DFT results

Task: estimate the PET-OMAD-S (machine-learned potential) result for HgZnSe2 (R3m).
Answer: volume 25.4 Å³/atom

Task: estimate the HSE06 result for HfZr₂N (C2) (+1% uniaxial strain along [100], other dimensions held).
Answer: calculated band gap 0.00 eV

Task: estimate the DD-RSH-CAM result for CaNbNO2 (P4mm).
Answer: calculated smallest direct gap 4.211 eV

Task: estimate the PET-OMat-S (machine-learned potential) result for TiSiC₂ (R3m).
Answer: shear modulus (Hill average) 67.42 GPa, Young's modulus (Hill average) 178.9 GPa, elastic constant C11 315.6 GPa, elastic constant C12 99.74 GPa, elastic constant C13 93.00 GPa and elastic constant C33 348.1 GPa